With HSE06, on the structure from r2SCAN, of the electrons alone, at long wavelengths, we obtain for trigonal sodium hexafluorohafnate(IV) (space group P-31m, no. 162) an index of refraction calculated with HSE06 of 1.396 and a HSE06-calculated refractive-index anisotropy Δn of 0.005.
With HSE06, on the structure from r2SCAN, of the electrons alone, at long wavelengths, we obtain for 2H-LiNbSe2 (space group P6_3/mmc, no. 194) an index of refraction calculated with HSE06 of 3.554 and a HSE06-calculated refractive-index anisotropy Δn of 1.231.
Calculations on cubic RbLiGeF6 (space group F-43m, no. 216) with HSE06, on the structure from r2SCAN, of the electrons alone, at long wavelengths yield an index of refraction calculated with HSE06 of 1.396 and a HSE06-calculated refractive-index anisotropy Δn of 0.000.
Calculations on KLiBeF4 (space group P63) with HSE06, on the structure from r2SCAN+rVV10, of the electrons alone, at long wavelengths yield an index of refraction calculated with HSE06 of 1.332 and a HSE06-calculated refractive-index anisotropy Δn of 0.004.
Calculations on Ruddlesden–Popper Sr3Ti2O7 (space group I4/mmm, no. 139) with HSE06, on the structure from r2SCAN, of the electrons alone, at long wavelengths yield an index of refraction calculated with HSE06 of 2.121 and a HSE06-calculated refractive-index anisotropy Δn of 0.026.
With HSE06, on the structure from r2SCAN, of the electrons alone, at long wavelengths, we obtain for monoclinic Ba[BO(OH)2]2 (space group C2/m, no. 12) an index of refraction calculated with HSE06 of 1.552 and a HSE06-calculated refractive-index anisotropy Δn of 0.149.
With HSE06, on the structure from r2SCAN+rVV10, of the electrons alone, at long wavelengths, we obtain for Tl6TeS2 (space group P31m) an index of refraction calculated with HSE06 of 3.544 and a HSE06-calculated refractive-index anisotropy Δn of 0.086.
As measured, LiBaF3 (Pm-3m) has a refractive index of 1.544 (at 632.8 nm). Calculations on LiBaF3 (space group Pm-3m) with HSE06, on the structure from r2SCAN, of the electrons alone, at long wavelengths yield an index of refraction calculated with HSE06 of 1.561 and a HSE06-calculated refractive-index anisotropy Δn of 0.000.
With HSE06, on the structure from r2SCAN, of the electrons alone, at long wavelengths, we obtain for rhombohedral MgAl2Se4 (space group R-3m, no. 166) an index of refraction calculated with HSE06 of 2.250 and a HSE06-calculated refractive-index anisotropy Δn of 0.125.
With HSE06, on the structure from r2SCAN, of the electrons alone, at long wavelengths, we obtain for BiHg2BeF7 (space group P1) an index of refraction calculated with HSE06 of 1.735 and a HSE06-calculated refractive-index anisotropy Δn of 0.304.
When Na3AlF6 (P21/c) is measured, the refractive index is 1.3389 (cryolite, at 589 nm, anisotropic crystal) and the size of the birefringence is 0.001 (cryolite, monoclinic, at 589 nm, maximum birefringence). Calculations on monoclinic sodium aluminum hexafluoride (space group P2_1/c, no. 14) with HSE06, on the structure from r2SCAN+rVV10, of the electrons alone, at long wavelengths yield an index of refraction calculated with HSE06 of 1.347 and a HSE06-calculated refractive-index anisotropy Δn of 0.001.
Calculations on rhombohedral CsLi2Re3O12 (space group R-3c, no. 167) with HSE06, on the structure from r2SCAN, of the electrons alone, at long wavelengths yield an index of refraction calculated with HSE06 of 1.562 and a HSE06-calculated refractive-index anisotropy Δn of 0.024.
With HSE06, on the structure from r2SCAN, of the electrons alone, at long wavelengths, we obtain for elpasolite Cs2KLuF6 an index of refraction calculated with HSE06 of 1.451 and a HSE06-calculated refractive-index anisotropy Δn of 0.000.
In experiments on MgH2 (P42/mnm), the refractive index is 1.95 (at 589 nm, middle principal value). Calculations on MgH2 (space group P-3m1) with HSE06, on the structure from r2SCAN, of the electrons alone, at long wavelengths yield an index of refraction calculated with HSE06 of 1.755 and a HSE06-calculated refractive-index anisotropy Δn of 0.216.
With HSE06, on the structure from r2SCAN, of the electrons alone, at long wavelengths, we obtain for orthorhombic KCa4(BO3)3 (space group Ama2, no. 40) an index of refraction calculated with HSE06 of 1.698 and a HSE06-calculated refractive-index anisotropy Δn of 0.038.
With HSE06, on the structure from r2SCAN, of the electrons alone, at long wavelengths, we obtain for hexagonal Cs2Y2W3O13 (space group P6_3/mmc, no. 194) an index of refraction calculated with HSE06 of 1.659 and a HSE06-calculated refractive-index anisotropy Δn of 0.007.